{"formula": "RuSiTi", "sg": "Pnma", "xc": "DFT-r2SCAN", "θD from the mean sound velocity [K]": 481.1}
{"formula": "AuCu2Zn", "sg": "I-4m2", "xc": "DFT-r2SCAN", "ρ(300 K) [uOhm cm]": 4.2}
{"formula": "Li3PSe3Te", "sg": "Cm", "case": "+1.5% biaxial strain in the (100) plane, other dimensions held", "xc": "DFT-HSE06", "computed minimum direct band gap [eV]": 2.586}
{"formula": "GaSc3Zn2", "sg": "P4/mmm", "xc": "SevenNet-0 (machine-learned potential)", "remark": "without LO-TO splitting", "highest Γ-point phonon frequency [1/cm]": 160}
{"formula": "AgNb3Ru4", "sg": "I4/mmm", "xc": "DFT-PBEsol", "stiffness matrix element C33 [GPa]": 337.4, "stiffness matrix element C44 [GPa]": 105.3, "Poisson's ratio from the Hill-averaged bulk and shear moduli": 0.329, "aggregate compressional wave velocity VP [km s⁻¹]": 5.891, "isotropic aggregate VS [km s⁻¹]": 2.973, "θD from the mean sound velocity [K]": 399.6}
{"formula": "S2SeTeZn4", "sg": "Pm", "xc": "DFT-r2SCAN", "hole eff. mass (directional harmonic avg.) [mₑ]": 0.355}
{"formula": "BiSbSe2Te", "sg": "Cm", "xc": "PET-OMAD-S+D3(BJ) (machine-learned potential)", "GH [GPa]": 20.76, "Hill Young's modulus EH [GPa]": 54.37, "maximum zone-centre vibrational frequency of the computational cell [1/cm]": 175.8, "mixing energy relative to Sb2Se2Te and Bi2Se2Te in the R3m structure [meV per atom]": -0.060, "Poisson's ratio from the Hill-averaged bulk and shear moduli": 0.309}
{"formula": "B2Cu2SSe3", "sg": "C2", "xc": "optPBE-vdW", "bulk modulus B [GPa]": 89}
{"formula": "Cs2SrCl4", "sg": "I4/mmm", "xc": "DFT-r2SCAN", "ΔHf [eV per atom]": -2.52}
{"formula": "Al4InN5", "sg": "Imm2", "xc": "DFT-PBEsol", "average electron effective mass [mₑ]": 0.28}
{"formula": "CrO2Sb2Te3", "sg": "I4/mmm", "case": "on the lattice of Sb2CrO2Se3", "xc": "DFT-PBEsol", "lowest optical phonon frequency at Γ (imaginary shown as negative) [1/cm]": 21.99}
{"formula": "AsIn4P2Sb", "sg": "R3m", "xc": "PET-OMat-S (machine-learned potential)", "volume per atom [A^3/atom]": 29.6}